DFT results

Calculations on a Si dangling bond (backed by two Si and one Ge, a centre of the Pb family) near the interface of SiO$_2$ on strained Si$_{0.75}$Ge$_{0.25}$(001), lattice-matched in-plane to Si (0.9 angstroms inside the Si$_{0.75}$Ge$_{0.25}$ from interface 1) with TASK (remark: one site in one model; one charge is only metastable; the same calculation in HSE06 failed its lab check on Si and SiC) yield a transition level above valence band of Si0.75Ge0.25 (+1/0) of -0.48 eV.

With HSE06 at r²SCAN's lattice, we obtain for Y replacing Hf complexed with C replacing O in m-HfO$_2$ (charge 0, at a 3-fold site of O, C1 symmetry, local vibrational mode: the only one) (remark: its lab check passed, but had no case like this) a harmonic wavenumber of 911 cm-1.

With LAK on r²SCAN geometries, we obtain for an O atom (bonded to 1 In, 1 Ga and 2 Zn at 1.88 to 2.18 Å) in a-InGaZnO (In:Ga:Zn = 2:2:1) (defect-free quenched configuration #5) (remark: such values missed their lab check; a learned potential made the glass) a quadrupole coupling C_Q of ¹⁷O of 2.45 MHz.

Calculations on an In atom (with a share of the trapped electrons; neighbours O at 2.21, 2.28, 2.32 and 2.48 Å; nearest metal Ga at 2.95 Å; 1.77 Å from the defect) at an O vacancy (charge 0; the missing O was bonded to 2 In and 2 Ga; nearest metals Ga at 1.8 Å, In at 1.8 Å, Ga at 2.2 Å, In at 2.8 Å and Ga at 3.5 Å) in amorphous In-Ga-O with In:Ga = 1:2 with LAK on r²SCAN geometries (remark: such values missed their lab check, which had only other elements; a learned potential made the glass; includes a lasting rearrangement of the glass; the sign means little, as η is near 1) yield a quadrupole coupling C_Q of ¹¹⁵In of -113 MHz and a field-gradient asymmetry η of 0.76.

Calculations on an ordered monolayer of the sulfonic acid C10H5F17O3S (R-SO3H → RSO3* + H*, R = 1H,1H,2H,2H-perfluorodecyl, H* on a surface anion) on clean Cu$_2$O(111) surface with r²SCAN+rVV10 on rev-vdW-DF2 geometries (remark: not checked against measurements; a non-stoichiometric surface may be more stable; a small difference, which magnifies errors; at one density or more, includes a rearrangement of the surface) yield a reaction energy per added molecule (on going from 1.61 to 2.15 per nm², negative if favourable) of -3.4 eV and a reaction energy per added molecule (on going from 2.15 to 3.23 per nm², negative if favourable) of -3.6 eV.

Calculations on an O atom (neighbours Zn at 1.97 Å (which has 4 O), In at 2.03 Å (4 O), In at 2.15 Å (6 O)) in amorphous InGaZnO4 of low density (4.75 g/cm³) (defect-free, quenched sample 3, 1 eV broadening, energy scale calibrated to ZnO's measured peak) with LAK with a full core hole on r²SCAN geometries (remark: such values missed their lab check; a learned potential made the glass) yield an onset of the O K-edge absorption (where the cross-section reaches 0.25 Mb) of 530.59 eV, a centroid of the O K-edge absorption (over 528 to 548 eV) of 537.95 eV, a peak energy of the O K-edge absorption (1st of 3 peaks) of 532.9 eV, a peak energy of the O K-edge absorption (2nd of 3 peaks) of 534.7 eV and a peak energy of the O K-edge absorption (3rd of 3 peaks) of 542.7 eV.

Calculations on outward diffusion of B at the Al/Ni-terminated NiAl(110) surface (1.4 B atoms/nm², from its most stable site 2.15 to 4.3 Å deep to that up to 2.15 Å deep) with BEEF-vdW on rescaled rev-vdW-DF2 geometries (remark: not checked against measurements; a whole plane shifted sideways, so it may depend on the slab's size) yield an overall barrier (without zero-point energy) of 0.07 eV.

With DFT-r2SCAN, we obtain for TiSi2 (Fddd) (C54 structure, axes b < a < c, in compression along [010], other stresses relaxed) a Young's modulus (at small strain) of 322 GPa.

Calculations on the etch step (*N)2(*NH)SiF + HF(g) → (*N)2SiF2···*NH2 (HF adding across the Si-N back bond (to *NH)) on β-Si3N4(0001) with 6.0 F and 6.0 NH per nm² (1.50 nm² cell) with transition-state theory on HSE06-D3(BJ)//r²SCAN+rVV10 (remark: r2SCAN+rVV10 missed its lab check on barriers) yield a log10 of the rate of crossing the barrier in s⁻¹ (from the gas at 1 Torr, per free site, 25 °C) of -15.7, a log10 of the rate of crossing the barrier in s⁻¹ (from the gas at 1 Torr, per free site, 250 °C) of -8.0, a log10 of the rate of crossing the barrier in s⁻¹ (from the gas at 1 Torr, per free site, 600 °C) of -3.9 and a log10 of the rate constant of crossing the barrier in s⁻¹ (from the adsorbed state, 25 °C) of -9.2.

Calculations on the gas-phase ligand exchange ScCl3 + BH3 → ScHCl2 + BH2Cl with collision-limit rate theory on PW6B95-D3(BJ)//ωB97X-D3(BJ) (remark: not checked against measurements; no saddle was found, and the real rate may be far lower) yield a log10 of an upper bound on the rate constant in cm³ molecule⁻¹ s⁻¹ (100 °C, high-pressure limit) of -24.9, a log10 of an upper bound on the rate constant in cm³ molecule⁻¹ s⁻¹ (200 °C, high-pressure limit) of -21.2, a log10 of an upper bound on the rate constant in cm³ molecule⁻¹ s⁻¹ (300 °C, high-pressure limit) of -18.8 and a log10 of an upper bound on the rate constant in cm³ molecule⁻¹ s⁻¹ (400 °C, high-pressure limit) of -17.1.

Calculations on Ce replacing Mo in molybdenite (MoS$_2$) (P6$_3$/mmc) with G0W0 from r²SCAN + r²SCAN+rVV10 relaxation energies (remark: less sure for a partly filled d or f shell; not converged with the cell's size; not checked against measurements) yield a transition level above valence band (-1/-2) of 0.78 eV.

With r²SCAN with HSE06 band edges, we obtain for W replacing In in bixbyite In$_2$O$_3$ (Wyckoff 24d, CN = 6 (O), d$_{avg}$ = 2.19 Å, μ$_i$ = μ$_i$(elemental phase)) (remark: a lower state may be missing; not checked against measurements) a formation energy with Fermi level in mid gap of -3.98 eV and a most stable charge with Fermi level in mid gap of 3 e.